DFT results

In4Al2B2Sb3As5 (C2) by DFT-LDA => ΔE_f 0.01 eV atom⁻¹
AsGa4PSb2 (P-42m, No. 111), fixed In4Sb2AsP cell by PBE+D3(BJ) => calculated band gap 0.00 eV
β-BLuO3 by HSE06@PBE => calculated band gap 6.87 eV
NaLaZr2O6 (Fm-3m) by SevenNet-0 (machine-learned potential) => ΔE_f -3.02 eV atom⁻¹
ordered AlP0.8As0.2 (I-4m2, No. 119) by PET-OMAD-S (machine-learned potential) (remark: without LO-TO splitting) => maximum zone-center phonon frequency (no LO-TO splitting) 466 cm^-1
Cs2ScAgCl6 (P4/mmm) by PET-OMat-S (machine-learned potential) => mean atomic volume 30.7 Å3/atom
InMo4Se8 (F-43m, No. 216) by MACE-MPA-0 (machine-learned potential) => lowest zone-center optical phonon frequency (negative if imaginary) 58.74 cm^-1
MoSeTe, nanosheet, in-plane ε_xx = ε_yy = -0.75% by DFT (PBEsol) => average nearest-neighbor distance 2.588 Å, z_max − z_min of the atomic positions 3.933 Å, shortest Mo nearest-neighbour distance 2.491 Å, d_max from Mo to its first coordination shell 2.795 Å